Simulation summary

We ran DFT (r2SCAN) on O bound to the Zr vacancy in ZrC (No. 225) (O next to 5 Zr, host C displaced off the lattice sites) and found that its lowest of the three local vibrational mode energies of O (host atoms fixed) is 42 meV, its second-lowest of the three local vibrational mode energies of O (host atoms fixed) is 44 meV and its highest of the three localised-mode energies of oxygen (frozen host) is 54 meV.
We ran DFT (r2SCAN) on O bound to the W vacancy in WN (No. 221) (O next to 3 W, host N displaced off the lattice sites) and found that its lowest of the three local vibrational mode energies of O (host atoms fixed) is 44 meV, its second-lowest of the three local vibrational mode energies of O (host atoms fixed) is 64 meV and its highest of the three localised-mode energies of oxygen (frozen host) is 68 meV.